DFT results

Task: estimate the LAK result for Y2AsN in P4/mmm, No. 123 (remark: doubtful: the cell and its end members may not have kept one structure).
Answer: ΔH_mix relative to YN (Fm-3m) and YAs (Fm-3m) 481.1 meV atom⁻¹